Calculated properties

Compound; Space group; Case; Functional; Remark; Result
HfZrO₄ (hafnium zirconium oxide); Pc; point defect Sb_Hf, net spin 1 μB at charge -2 and 0 μB at charge -3, in a metastable form at charge -2; DD-r2SCAN; "one charge is never the lowest (negative U); the same atoms are lower as another defect; from an extrapolated curve; such barriers missed their lab check, and real ones can be far lower"; classical electron capture barrier at charge -2 from the configuration coordinate diagram 0.01 eV
wurtzite GaN; P63mc; Fe on Ga's site next to Zn on Ga's site, net spin 4 μB at charge 0 and 5 μB at charge -1, in a metastable form at charge 0; HSE; "from an extrapolated curve; such barriers missed their lab check, and real ones can be far lower"; classical hole capture barrier at charge -1 from the configuration coordinate diagram 0.08 eV
monoclinic HfO₂; -; Sn_Hf-Ta_Hf complex, net spin 1 μB at charge 0 and 0 μB at charge -1; HSE; "one charge is never the lowest (negative U); the host also self-traps holes; such barriers missed their lab check, and real ones can be far lower"; "classical hole capture barrier at charge -1 from the configuration coordinate diagram 2.16 eV; Marcus hole-capture barrier, q = -1 2.03 eV"
corundum (Al₂O₃); -; Ge_Al-v_O complex, net spin 1 μB at charge 0 and 0 μB at charge -1; DD-r2SCAN; such barriers missed their lab check, and real ones can be far lower; "classical electron capture barrier at charge 0 from the configuration coordinate diagram 0.49 eV; Marcus barrier for conduction-band electron capture by the 0 charge state 0.41 eV"